First-principles data

triclinic C₆F₈O₄ (P-1, No. 2), ε_[100] = -1.5%, uniaxial; r2SCAN+D3(BJ) (remark: doubtful); electron effective mass 4.90 electron masses
orthorhombic NaH₆PO₆ (P2₁2₁2₁, No. 19), at 5 GPa; GGA-PBEsol (remark: without LO-TO splitting); highest zone-center phonon 3505 cm⁻¹